Computed values

| Compound | Symmetry | System | Method | Remark | CBM depth below vacuum [eV] |
|---|---|---|---|---|---|
| Ga2TeSe | P-3m1 | sheet, 3 layers | PBE0@PBE | doubtful | 3.41 |
| monoclinic ordered Hf0.5Zr0.5O2 | Pc, no. 7 | (0 1 0)-oriented surface, t_film = 15.1 Å | PBE+rVV10L | - | 3.60 |
| SnGe | F-43m | (110) surface, 4.3 Å film, hydrogen-capped | PBE+SOC | - | 3.35 |
| rhombohedral ordered Sc0.5Al0.5N | R-3m, no. 166 | (11-20)-oriented surface, t_film = 4.5 Å | DFT (LDA) | - | 3.74 |